V2Al (I4/mmm, no. 139), neutral vanadium on the Al site, supercell of 27 atoms, under aluminum-rich conditions by SCAN+rVV10 (remark: doubtful: it includes the strain energy of another functional's geometry) => energy of formation 1.1 eV
Ti2W4CN5 (P3m1, no. 156), neutral point defect V_N (site 1 of 5), 48-atom cell, μi = μi(pure element) by DFT (PBEsol) => energy of formation 0.4 eV
Ta2NbMoSe8 (Imm2, no. 44), neutral point defect V_Ta, 24-atom cell, μi = μi(pure element) by r2SCAN meta-GGA (remark: doubtful: it includes the strain energy of another functional's geometry) => energy of formation 4.1 eV
GeBi2Sb2Te7 (P-3m1, no. 164), neutral point defect Te_i, 36-atom cell, μi = μi(pure element) by rVV10 (remark: doubtful) => energy of formation 1.8 eV
trivanadium heptoxide (Pmmn, no. 59), neutral point defect Li_i, supercell of 40 atoms, under vanadium-rich conditions by r2SCAN+D3(BJ) (remark: doubtful: it includes the strain energy of another functional's geometry) => energy of formation -3.2 eV
delafossite YbAgO2, neutral point defect O_i, 28-atom cell, μi = μi(pure element) by r2SCAN meta-GGA (remark: doubtful) => energy of formation 0.7 eV
Na5CuO2Te (P4/mmm, no. 123), neutral point defect V_Na (14-fold site), 36-atom cell, μi = μi(pure element) by DFT (PBEsol) => energy of formation 2.3 eV
Sc6NbO12 (R-3, no. 148), neutral point defect V_O (3-fold site), 38-atom cell, μi = μi(pure element) by SevenNet-0 (machine-learned potential) => energy of formation -0.1 eV
TaNbN2 (P-62m), neutral Ta vacancy (site 1 of 2), 36-atom cell, from the pure elements by PET-OMat-S (machine-learned potential) => energy of formation 2.5 eV
Hf3RhCo2 (P4/mmm, no. 123), neutral point defect V_Co, 24-atom cell, μi = μi(pure element) by DFT (PBEsol) => energy of formation 1.3 eV
Zr2NiAl8 (P4/mmm, no. 123), neutral point defect Zr_i, 44-atom cell, μi = μi(pure element) by optB88-vdW (remark: doubtful: it includes the strain energy of another functional's geometry) => energy of formation 0.4 eV
Zr3Cr2N5 (C2/m), neutral Cr vacancy, 30-atom cell, from the pure elements by PET-OMat-S (machine-learned potential) => energy of formation 0.0 eV